Computed values

V2Ag2MgBaO8 (#147), +0.8% uniaxial strain along [0001] by TASK → calculated minimum vertical band gap 3.588 eV
strontium calcium zinc phosphide (SrCaZnP2) (#36), -3% biaxial strain in the (001) plane, other dimensions held by PBEsol0 → calculated minimum vertical band gap 2.466 eV
aluminum tin oxide (Al2Sn2O7) (#15) by sX-LDA → calculated minimum vertical band gap 3.684 eV
barium copper sulfide (BaCu2S2) (#139), +1.5% uniaxial strain along [110], other dimensions held by PBE0 → calculated minimum vertical band gap 1.640 eV; vs measured: unstrained BaCu2S2 (α, Pnma): band gap = 2.3 eV
Sc2GeO5 (#15), +2% uniaxial strain along [010] by HSE06 → calculated minimum vertical band gap 6.087 eV
C6H2Cl2N2O (P212121) by LDA → calculated minimum vertical band gap 1.988 eV
Rb2O8IBr (I-4m2) by HSE06 → calculated minimum vertical band gap 4.706 eV
4H-silicon carbide, +4.5% shear strain between [1-100] and [11-20] by evGW@r2SCAN → calculated minimum vertical band gap 4.500 eV; vs measured: unstrained SiC (cubic, F-43m): smallest direct gap = 6.0 eV (300 K)
titanium tin sulfide (TiSnS4) (#10) by HSE06 (remark: doubtful) → calculated minimum vertical band gap 1.257 eV
C8H2F4S4 (#12), at 4.5 GPa by HSE06+D3 → calculated minimum vertical band gap 2.850 eV, harmonic average of the effective mass of holes over crystal directions 1.379 m₀
Li2AgTaSe2S2 (Fmm2) by evGW@r2SCAN → calculated minimum vertical band gap 3.703 eV
carbon disulfide (#60), at 2 GPa by HISS → calculated minimum vertical band gap 3.900 eV, harmonic average of the effective mass of holes over crystal directions 0.862 m₀
pyrite platinum pernitride, +1.5% uniaxial strain along [001] by r²SCAN → calculated minimum vertical band gap 1.737 eV
Sn3Ba8GeP8 (#1), -2.4% biaxial strain in the (001) plane, other dimensions held by PBEsol → calculated minimum vertical band gap 0.425 eV
Ca4Hf3O10 (I4/mmm), on the lattice of Sr4Hf3O10 by PBE0 → calculated minimum vertical band gap 6.187 eV
Cd2Zn2SeTe3 (Fmm2) by HSE06 → calculated minimum vertical band gap 1.616 eV